Calculated properties

Sc<sub>2</sub>S<sub>3</sub> (scandium(III) sulfide) in Fddd, -1.2% biaxial strain in the (001) plane by hybrid DFT (HSE06) (remark: doubtful) => electron band mass 0.44 m₀
Cd3Pb2Se5 in Imm2 by PET-OMAD-S (machine-learned potential) => formation energy per atom -0.4 eV atom⁻¹
Cd2 Hg5 Te7 in R-3m, on the lattice of Hg5Zn2Te7 by DFT (PBEsol) (remark: doubtful) => near-Fermi-level density of states (DOS, window half-width ≈ 0.4 eV) 0.449 states/eV per atom
S1 Se1 Te2 Zn4 in Aem2 by DFT (PBEsol) => computed E<sub>g</sub> 1.2 eV
Mg1 Pt1 Zr1 in P-62m by SevenNet-l3i5 (machine-learned potential) => volume 19 Å3/atom
O5 Sc2 Sr2 in Pbam, at 6 GPa by DFT (r2SCAN) => volume 14 Å3/atom
Cu1 F6 In1 Li2 in R3 by hybrid DFT (HSE06) => computed direct band gap 2.169 eV
As1 C2 Mn4 Sn1 in P-6m2, on the lattice of Mn4GeC2As by HSEsol => magnetic moment 1.5 μ_B/atom
Ba1 Cd1 Ga2 Zn1 in Imm2 by hybrid DFT (HSE06) => near-Fermi-level density of states (DOS, window half-width ≈ 0.2 eV) 0.361 states/eV per atom, G<sub>VRH</sub> 31.22 GPa, E<sub>VRH</sub> 76.14 GPa, Poisson's ratio (Hill) 0.219, polycrystalline longitudinal sound velocity 3.718 km s⁻¹, aggregate shear-wave velocity V<sub>S</sub> 2.229 km s⁻¹
Ag1 Ge2 H6 K1 in Pm by r²SCAN+rVV10 => volume 16 Å3/atom
Rh2 Y1 Zn3 in P6/mmm by HSE12s+SOC => near-Fermi-level density of states (DOS, window half-width ≈ 0.2 eV) 0.460 states/eV per atom
CuSiO3 in Pmma by rev-vdW-DF2 (remark: not the ground state) => magnetic moment 0.2 μ_B/atom
O8 Sr2 V3 in C2/m by hybrid DFT (HSE06) => magnetic moment 0.2 μ_B/atom
alpha-As2Te3 in C2/m, +1.5% shear strain between [001] and [010] by r²SCAN+D3(BJ) => electron band mass 0.14 m₀; vs measured: unstrained As2Te3 (C2/m): electron mass = 0.36 m_e (300 K)
Ge1 Se3 Sn2 in C2/m, C2/m order by WC (remark: doubtful: it includes the strain energy of another functional's geometry) => relative energy E<sub>rel</sub> (reference: Immm ordering) -2.018 meV atom⁻¹
C14H16Ag2N6O8 in P-1, at 4 GPa by r²SCAN+D3(BJ) (remark: without LO-TO splitting) => highest optical phonon frequency at Γ 3262 cm-1